Calculated properties

crystal  space group  method  result
Ba3Sr4O7  Immm  r2SCAN + SOC  energy separation of the spin-split valence bands 0.00 meV; linear-in-k valence-band spin-splitting parameter 0.00 eV Å; spin splitting of the conduction band 0.00 meV; conduction band spin splitting parameter α_c 0.00 eV Å
YGeS₃  #14  r2SCAN + SOC  energy separation of the spin-split valence bands 0.00 meV; linear-in-k valence-band spin-splitting parameter 0.00 eV Å; spin splitting of the conduction band 0.00 meV; conduction band spin splitting parameter α_c 0.00 eV Å
Tl2(SeH)Cl  P21/m  r2SCAN + SOC  energy separation of the spin-split valence bands 0.00 meV; linear-in-k valence-band spin-splitting parameter 0.00 eV Å; spin splitting of the conduction band 0.00 meV; conduction band spin splitting parameter α_c 0.00 eV Å
RbCdSb  #194  r2SCAN + SOC  energy separation of the spin-split valence bands 0.00 meV; linear-in-k valence-band spin-splitting parameter 0.00 eV Å; spin splitting of the conduction band 0.00 meV; conduction band spin splitting parameter α_c 0.00 eV Å
Li3P11  Cm  r2SCAN + SOC  energy separation of the spin-split valence bands 0.00 meV; spin splitting of the conduction band 4 meV
LiTlHg₂S₄  #121  r2SCAN + SOC  energy separation of the spin-split valence bands 7 meV; linear-in-k valence-band spin-splitting parameter 0.29 eV Å; spin splitting of the conduction band 0.00 meV
KBaScCl₆  #163  r2SCAN + SOC  energy separation of the spin-split valence bands 0.00 meV; linear-in-k valence-band spin-splitting parameter 0.00 eV Å; spin splitting of the conduction band 0.00 meV; conduction band spin splitting parameter α_c 0.00 eV Å
Pb2ScPaS6  R3  r2SCAN + SOC  energy separation of the spin-split valence bands 25 meV; spin splitting of the conduction band 40 meV; conduction band spin splitting parameter α_c 0.24 eV Å
ordered NaBr₀.₅Cl₀.₅  #166  r2SCAN + SOC  energy separation of the spin-split valence bands 0.00 meV; linear-in-k valence-band spin-splitting parameter 0.00 eV Å; spin splitting of the conduction band 0.00 meV; conduction band spin splitting parameter α_c 0.00 eV Å
LS2  #37  r2SCAN + SOC  energy separation of the spin-split valence bands 4 meV; spin splitting of the conduction band 0.00 meV
Na₂Ra₂UO₂S₄  #2  r2SCAN + SOC  energy separation of the spin-split valence bands 0.00 meV; linear-in-k valence-band spin-splitting parameter 0.00 eV Å; spin splitting of the conduction band 0.00 meV; conduction band spin splitting parameter α_c 0.00 eV Å
C₆H₃N₂SBr  #2  r2SCAN + SOC  energy separation of the spin-split valence bands 0.00 meV; linear-in-k valence-band spin-splitting parameter 0.00 eV Å; spin splitting of the conduction band 0.00 meV; conduction band spin splitting parameter α_c 0.00 eV Å
C₈H₁₀Br₂N₆Zn  #2  r2SCAN + SOC  energy separation of the spin-split valence bands 0.00 meV; linear-in-k valence-band spin-splitting parameter 0.00 eV Å; spin splitting of the conduction band 0.00 meV; conduction band spin splitting parameter α_c 0.00 eV Å
C8H12CaN2O8  P21/c  r2SCAN + SOC  energy separation of the spin-split valence bands 0.00 meV; linear-in-k valence-band spin-splitting parameter 0.00 eV Å; spin splitting of the conduction band 0.00 meV; conduction band spin splitting parameter α_c 0.00 eV Å
C₉H₁₄N₄O₃  #7  r2SCAN + SOC  energy separation of the spin-split valence bands 0.00 meV; spin splitting of the conduction band 0.00 meV
CsSBr2  C2  r2SCAN + SOC  energy separation of the spin-split valence bands 13 meV; linear-in-k valence-band spin-splitting parameter 0.22 eV Å; spin splitting of the conduction band 21 meV; conduction band spin splitting parameter α_c 0.13 eV Å